First-principles data

The (203) face of TaWSi4 (P4/nmm) was studied in r²SCAN, where its WF equals 4.95 eV.
Within PBEsol, the (110) face of B2 RhAl (Pm-3m) is found to have a WF of 4.96 eV.